Simulation summary

Task: estimate the HSE06 hybrid DFT result for Cu2MgP2S6 (R3).
Answer: theoretical minimum direct band gap 3.67 eV